First-principles data

crystal & space group & system & theory & result & experiment \\
\hline
potassium tantalum niobium sulfide (K$_{2}$TaNbS$_{6}$) & P4/m, #83 & pressure: 6 GPa & DFT (PBE) & lattice constant a 6.577 Å; lattice constant c 4.860 Å; density 4.300 g/cm³; mean distance to the nearest neighbour 2.520 Å & - \\
TiTaNbRu$_{3}$ intermetallic & Pmm2, #25 & (001) plane strained biaxially by -0.75% & DFT (PBEsol) & lattice constant a 3.026 Å; lattice constant b 6.049 Å; lattice constant c 9.810 Å; density 11.56 g/cm³; mean distance to the nearest neighbour 2.649 Å; shortest distance from Ta to its first shell of neighbours 2.634 Å & - \\
cubic perovskite yttrium orthoaluminate & - & - & DFT (PBE) & lattice constant a 3.713 Å; density 5.316 g/cm³; mean distance to the nearest neighbour 2.010 Å; shortest distance from Al to another atom 1.857 Å & YAlO3 (perovskite, Pnma): density = 5.37 g/cm³ (single crystal) \\
GeHf$_{2}$O$_{6}$ & C222, #21 & - & DFT (PBE) & lattice constant a 6.074 Å; lattice constant b 10.19 Å; lattice constant c 6.570 Å; density 4.292 g/cm³ & - \\